Calculated properties

zinc-blende SiGe (No. 216), Nb on the Si site, an ordered alloy, charge -1, spin 1, about Td symmetry, nucleus: Ge with 3 Si at 2.38 Å and 1 Nb at 2.53 Å, 2.53 Å from the atom with the most spin, mean of 4 alike by DD-PBE0 on HSE06 geometries (remark: the isotropic part lacks core polarization) -> isotropic ⁷³Ge hyperfine constant 13.4 MHz, ⁷³Ge dipolar hyperfine constant T (A∥ = a_iso + 2T) 0.41 MHz
Ge-I, In-vacancy complex, at the measured lattice, charge 0, spin 1/2, about C2h symmetry, nucleus: Ge with 3 Ge at 2.46 to 2.50 Å and 1 In at 2.87 Å, with the most spin, mean of 2 alike by DD-PBE0 on HSE06 geometries (remark: probably depends on the cell's size; sensitive to the k-mesh; rough, as it's sensitive to the k-mesh; the isotropic part lacks core polarization) -> isotropic ⁷³Ge hyperfine constant -66.8 MHz, ⁷³Ge dipolar hyperfine constant T (A∥ = a_iso + 2T) -4.91 MHz
rutile GeO2 (P42/mnm), Co on Ge's site, charge -2, spin 3/2, about D2h symmetry, nucleus: Ge with 6 O at 1.81 to 1.96 Å, 3.4 Å from the atom with the most spin, mean of 4 alike by DD-PBE0 on HSE06 geometries (remark: the isotropic part lacks core polarization) -> isotropic ⁷³Ge hyperfine constant -0.92 MHz, ⁷³Ge dipolar hyperfine constant T (A∥ = a_iso + 2T) -0.07 MHz
alpha-Al2O3, Ge on the Al site next to Ge on the Al site, charge -1, spin 1/2, about C1 symmetry, nucleus: Ge with 6 O at 1.90 to 2.14 Å, part of the defect and with the most spin by DD-PBE0 on HSE06 geometries (remark: this charge is never the stable one; the isotropic part lacks core polarization) -> isotropic ⁷³Ge hyperfine constant -1549 MHz, ⁷³Ge dipolar hyperfine constant T (A∥ = a_iso + 2T) -3.17 MHz